Simulation summary

formula  space group  system  method  remark  result
ordered Hf0.25Zr1.75S  No. 36  two widely spaced dopants  AM05  -  DOS near E_F (about ±0.4 eV) 0.567 states/eV per atom
Cu7 Zn2  No. 189  neutral vacant Cu site (11-fold site), supercell of 27 atoms  r2SCAN  -  DOS near E_F (about ±0.4 eV) 0.286 states/eV per atom
Cu1 Mg1 Sb1  No. 36  Se atom occupying a Sb lattice site, on 1 of 8 sublattice sites  HSE06  -  DOS near E_F (about ±0.4 eV) 0.138 states/eV per atom
Al3 Au4 La2 Si1  No. 115  Zn atom occupying an Au lattice site (site 1 of 3), on 1 of 16 sublattice sites  HSE06  -  DOS near E_F (about ±0.4 eV) 0.382 states/eV per atom
Ga7 La1 Zn5  No. 5  -  HSE06  doubtful  DOS near E_F (about ±0.4 eV) 0.306 states/eV per atom
Sn7 Ti10  No. 162  -  optB88-vdW  -  DOS near E_F (about ±0.4 eV) 0.929 states/eV per atom
Pd3NiSe4  P42/m  Bi substituting for Pd (site 1 of 2), 1 in 12  HSE06  -  DOS near E_F (about ±0.4 eV) 0.147 states/eV per atom
CrGaAl2  I4/mmm  neutral Cr-on-Ga antisite, 32-atom cell  HSE06  -  DOS near E_F (about ±0.4 eV) 0.257 states/eV per atom; spin polarisation in the vicinity of the Fermi level 7.61 %; total spin moment m_s of the cell 3.491 μ_B; largest atomic spin magnetic moment 3.671 μ_B
Cu3 Ga1 Hf2  No. 69  neutral Ga antisite on the Hf site (next to 10 Cu, 2 Ga and 2 Hf), supercell of 36 atoms  r2SCAN  -  DOS near E_F (about ±0.4 eV) 0.598 states/eV per atom
cubic TiAl3  -  Pt atom occupying a Ti lattice site, on 1 of 8 sublattice sites  PBEsol  -  DOS near E_F (about ±0.4 eV) 0.482 states/eV per atom
Co1 O2 Pt1  No. 166  F atom occupying an O lattice site, on 1 of 14 sublattice sites  HSE06  -  DOS near E_F (about ±0.4 eV) 0.194 states/eV per atom
ordered WVS2.5Te1.5  No. 156  Sb atom occupying a W lattice site (next to 6 Te), on 1 of 6 sublattice sites  rev-vdW-DF2  -  DOS near E_F (about ±0.4 eV) 0.513 states/eV per atom; spin polarisation in the vicinity of the Fermi level -15.09 %; total spin moment m_s of the cell 4.327 μ_B; largest atomic spin magnetic moment 0.745 μ_B